Calculated properties

rev-vdW-DF2 on r²SCAN+rVV10 geometries run on one Sc atom on free-standing monolayer 1H-MoTe2 with O in place of one Te of the upper face (remark: not checked against measurements; a trap on the path costs more to leave; from below, a trap on the path costs more to leave; the highest hop lies on one face, not in the crossing) finished: permeation barrier through the sheet from the upper side, relative to the adsorption site where the atom lands = 1.98 eV, energy barrier for penetration through the sheet from below, measured from the landing site = 0.26 eV
r²SCAN+rVV10 run on one N atom on free-standing monolayer h-BN with a four-atom hole (one N and its three neighbours) whose 6 rim atoms each carry one H (remark: r2SCAN+rVV10 missed the one such barrier measured; the atom falls into the opening, which then holds it; a hop in from further out wasn't calculated; leaving the opening costs more; changing places with one of the sheet's atoms may be far easier) finished: energy barrier for passing through the sheet from the landing site = 0.00 eV
r²SCAN+rVV10 run on Cs single atom + 2 V_Se (adjacent, both top layer) in free-standing 1H-WSe2 monolayer (remark: not checked against measurements) finished: permeation barrier through the sheet from the upper side, relative to the adsorption site where the atom lands = 10.09 eV, energy barrier for penetration through the sheet from below, measured from the landing site = 9.61 eV
r²SCAN+rVV10 run on one Se atom on free-standing graphene with a divacancy (remark: r2SCAN+rVV10 missed the one such barrier measured; bonds of the sheet break open; only between two bound sites, not for getting free) finished: energy barrier for passing through the sheet from the landing site = 0.12 eV